Computed values

Crystal, Symmetry, Case, Theory, Remark, Result
TiAlN2 (titanium aluminum nitride), I41/amd, "interstitial lithium (Li_i) diffusion, chemically ordered alloy", optB86b-vdW on r²SCAN geometries, not checked against measurements, migration barrier (along [001]) 0.86 eV; migration barrier (in all three dimensions) 1.33 eV; solution energy at the highest saddle (against bulk Li) 5.13 eV
non-crystalline Ga2O3, -, "Ga atom (bonded to 6 O at 1.90 to 2.10 Å), undefected host, quenched structure no. 3", HSE06 on r²SCAN geometries, such values missed their lab check; a learned potential made the glass, quadrupole coupling C_Q of ⁷¹Ga -14.4 MHz
free-standing GaTe monolayer with an Au adatom, -, -, r²SCAN+rVV10, -, most stable charge with Fermi level in mid gap 0.00 e
"Mo–Cl bond cleavage in adsorbed MoCl on Mo(110), leaving Mo* and Cl*", -, -, harmonic transition-state theory on RPBE//rev-vdW-DF2, -, "log10 of the forward rate constant in s⁻¹ (200 °C) 11.2; log10 of the forward rate constant in s⁻¹ (300 °C) 11.5; log10 of the forward rate constant in s⁻¹ (400 °C) 11.6; log10 of the backward rate constant in s⁻¹ (300 °C, per site at unit coverages) 9.9"